According to HISS, W on Ga's site with added H near the interface of amorphous Al2O3 on β-Ga2O3(-201) (7.0 Å from interface 1 on the β-Ga2O3 side) (remark: one site in one model; the passivant doesn't stay bonded at the defect; not checked against measurements) has a passivation reaction energy (negative if exothermic) exchanging atoms with H2 molecules (Fermi level at mid-gap of β-Ga2O3) of -0.14 eV.
According to HSE06+D3(BJ), an O vacancy with added H near the interface of amorphous HfO2 on monolayer MoS2 (z = 1.1 Å into amorphous HfO2, with z = 0 at interface 1) (remark: one site in one model; the defect moves or rebonds away from this site; a lower structure may be missing; the passivant doesn't stay bonded at the defect; includes a wider rearrangement of the stack; not checked against measurements) has a reaction energy for passivation exchanging atoms with gas-phase H2, Fermi level at mid-gap of monolayer MoS2, exothermic negative of -1.32 eV.
At the r²SCAN level, Si-site C complexed with H in the vicinity of the interface between SiO2 and basal-plane 4H-SiC (d = 1.4 Å into 4H-SiC, interface 2: SiO2/C-face 4H-SiC(000-1)) (remark: one site in one model; not checked against measurements) shows a defect passivation energy (products minus reactants) for a molecular H2 reservoir, with E_F midway between the VBM and CBM of 4H-SiC of 0.52 eV.
According to HSE06, an O vacancy with added H near the interface of orthorhombic Hf0.5Zr0.5O2(100) on amorphous SiO2 (z = 5.7 Å into amorphous SiO2, with z = 0 at interface 1) (remark: one site in one model; includes a wider rearrangement of the stack; not checked against measurements) has a defect passivation reaction energy, H2 molecule chemical-potential reference, exothermic negative, E_F at midgap of orthorhombic Hf0.5Zr0.5O2 of -0.16 eV.
According to r²SCAN, a Si DB (N_3 back-bonds) with added H, Si3N4 on polar Al0.25Ga0.75N, near-interface (interface 2, Al0.25Ga0.75N (000-1) (N face)/amorphous Si3N4, d = 1.0 Å into the Si3N4) (remark: one site in one model; a lower structure may be missing; not checked against measurements) has a ΔE(passivation) with H2 molecules as the source or sink of atoms, for ε_F at midgap in Al0.25Ga0.75N (negative values exothermic) of -0.53 eV.
At the HSE06 level, N substituting for O, with H added, near the a-Al2O3/a-InGaZn4O7 interface (z = 2.2 Å into amorphous InGaZn4O7, with z = 0 at interface 1) (remark: one site in one model; includes a wider rearrangement of the stack; the passivant doesn't stay bonded at the defect; its depth differs with its charge; not checked against measurements) shows a reaction energy of passivation with H2 as the atomic reservoir, E_F at midgap of amorphous InGaZn4O7 (negative if exothermic) of -1.45 eV.
According to HSE06, a Ga vacancy holding 2 added H near the Al2O3-on-GaN(0001) interface (0.8 Å inside GaN from interface 1, Al2O3/GaN on the (0001) Ga face) (remark: one site in one model; the defect moves or rebonds away from this site; includes a wider rearrangement of the stack; not checked against measurements) has a ΔE(passivation) with H2 molecules as the source or sink of atoms, for ε_F at midgap in GaN (negative values exothermic) of -5.05 eV.
At the HSE06 level, Mg substituting for Ga, with H added, near the a-HfO2/a-InGaZnO4 interface (z = 3.1 Å into amorphous InGaZnO4, with z = 0 at interface 1) (remark: one site in one model; its depth differs with its charge; not checked against measurements) shows a reaction energy of passivation with H2 as the atomic reservoir, E_F at midgap of amorphous InGaZnO4 (negative if exothermic) of -2.40 eV.